First-principles data

According to HSE06, a Zn–Ta defect pair (Zn_Sn–Ta_Sn) in rutile SnO2 (#136) (charge 0, spin 1/2, about Cs symmetry, nucleus: Sn with 6 O at 2.00 to 2.17 Å, 2.17 Å from the atom with the most spin) (remark: the isotropic part lacks core polarization) has a smallest-magnitude ¹¹⁹Sn A-tensor principal component of 107 MHz, a principal ¹¹⁹Sn hyperfine coupling constant of intermediate magnitude of 113 MHz and a largest-magnitude principal value of the ¹¹⁹Sn hyperfine tensor of 129 MHz.